At the hybrid DFT (HSE06) level, a Si atom (bonded to 4 O at 1.61 to 1.66 Å; bonded to the added O; 0.9 Å into the amorphous SiO2 from the interface) at interstitial O (charge -2; 0.3 Å into the amorphous SiO2 from the interface) in a stack of all-amorphous HfO₂-on-SiO₂ stack (remark: one small model of the interface; includes a wider rearrangement of the stack; atoms move off their sites) shows a silicon partial atomic charge (IAO scheme, ground state) of 1.79 e.
According to hybrid DFT (HSE06), a Si atom (bonded to 1 H at 1.48 Å and 3 C at 1.88 Å; bonded to the added H; 0.8 Å into the 4H-SiC from the interface at the Si face (0001) of 4H-SiC) at an O vacancy with added 2 H (charge +2; 1.3 Å into the amorphous SiO2 from the interface at the Si face (0001) of 4H-SiC) in a stack of SiO₂ (nitrided) on SiC (4H polytype, polar planes) (remark: one small model of the interface) has a silicon partial atomic charge (IAO scheme, ground state) of 0.93 e.
According to hybrid DFT (HSE06), a Si atom (bonded to 1 O at 1.68 Å and 3 Si at 2.34 to 2.35 Å; 2.0 Å from the defect's centre; 0.7 Å into the Si from the interface) at a regular Si-Si bond with added H (charge +1; 0.1 Å into the Si from the interface) in a stack of SiO2 on Si(001) (remark: one small model of the interface; the passivant doesn't stay bonded at the defect; the named bond stays whole, and another breaks) has a silicon partial atomic charge (IAO scheme, ground state) of 0.49 e.